Crystal	Symmetry	System	Theory	WF [eV]	measured
NiAs-type SnCu	P63/mmc	(10-10) surface, 14.6 Å film	rev-vdW-DF2	4.47	-
Sb2Te3	-	Va_Te^0 (6-fold site) in a sheet, 35-atom host supercell	PBE	4.35	-
WGeSi	Cmcm	(001) surface, 4.6 Å film	PBEsol	4.70	-
rock-salt TiN	#225	(001) slab, t_film = 10.5 Å	PBEsol	2.93	TiN (Fm-3m): work function 3.75 eV
C	#166	two-dimensional structure, 1-layer slab	rev-vdW-DF2	4.39	C (graphene): work function 4.5 eV (monolayer, neutral graphene)
Mg3Cd	#221	(111) slab, t_film = 12.5 Å	PBE	3.86	-
TaGe2	-	(0001) film, about 9 Å thick	r2SCAN	4.37	-
NbW4	#139	(110) slab, t_film = 9.0 Å	r2SCAN	4.73	-